First-principles data

HISS gives the (100) surface plane of Au3SnSb2 in I4/mmm, no. 139 (film thickness 8.0 Å) (remark: doubtful) an electronic DOS in a window of about ±0.2 eV centered on the Fermi energy of 0.336 states/eV per atom. HSE06 gives the (100) surface of Y3Ni2Si2 in Immm (10.0 Å film) an electronic DOS in a window of about ±0.2 eV centered on the Fermi energy of 0.497 states/eV per atom. WC gives the (101) surface plane of V8Ru in I4/mmm, no. 139 (film thickness 8.4 Å) an electronic DOS in a window of about ±0.2 eV centered on the Fermi energy of 1.259 states/eV per atom. HSE06 predicts that MgLaAgIn in F-43m, no. 216 has an electronic DOS in a window of about ±0.2 eV centered on the Fermi energy of 0.362 states/eV per atom and a mean Fermi speed of 7.522 10⁵ m/s. HSE06 predicts that the (11-20) surface plane of Zr3C in R-3m, no. 166 (film thickness 8.1 Å) has an electronic DOS in a window of about ±0.2 eV centered on the Fermi energy of 0.791 states/eV per atom. WC predicts that the (10-10) surface plane of Mg6Pt2Ag in P-3m1, no. 164 (film thickness 4.0 Å) (remark: doubtful) has an electronic DOS in a window of about ±0.2 eV centered on the Fermi energy of 0.374 states/eV per atom. PBEsol predicts that a slab cut parallel to the (010) plane of NbPd2 (t ≈ 10 Å, outermost Pd atoms replaced with Ni) has an electronic DOS in a window of about ±0.2 eV centered on the Fermi energy of 1.042 states/eV per atom. r2SCAN gives the (100) surface of Y5P4S in I4/m (8.8 Å film) an electronic DOS in a window of about ±0.2 eV centered on the Fermi energy of 0.233 states/eV per atom.